Simulation summary

CdMgSSe (Pmm2); PET-MAD-S 1.6 (machine-learned potential); volume 25.7 A^3/atom